MoOF4 adsorbed on Mo(321) | rev-vdW-DF2 (remark: some starts fell apart, so it may be short-lived) | shortest bond from adsorbate Mo to surface Mo 2.73 Å | shortest adsorbate-to-substrate F–Mo bond distance 1.98 Å | shortest adsorbate-to-substrate O–Mo bond distance 2.03 Å | length of the longest Mo-F bond within the adsorbed species 2.25 Å | Mo–O bond length in the adsorbate 2.13 Å